Calculated properties

zinc- and zirconium-codoped wurtzite AlN, with 8.33% and 8.33% of cation sites occupied, respectively ((0001) film, +1% biaxial strain, one Al₄₀Zn₄Zr₄N₄₈ SQS) was studied in GGA-PBEsol (remark: not checked against measurements), where its ε_⊥(0) relative to c at fixed strain equals 9.56 and its static dielectric constant along c at fixed strain equals 12.96.